compound; symmetry; functional; calculated electronic band gap [eV]; experiment
Ba₃CdNb₂O₉; P3̄m1; HSE06; 4.49; -
SrCu₂O₂; I4₁/amd; HSE06; 3.19; band gap 3.2 eV (p-type)
LiSrAlF₆; P2₁/c; HSE06; 9.74; LiSrAlF6 (P-31c): optical gap 10.4 eV (optical absorption edge)
Cs3O(NO2); I4cm; HSE06; 1.24; -
Rb2UPu2S6; C2/m; HSE06; 2.34; -
SrLaZnRuO₆; Pc; HSE06; 2.76; -
Na₃In(PO₄)₂; C2/m; HSE06; 5.37; -
TlGaSiO₄; P31c; HSE06; 5.30; -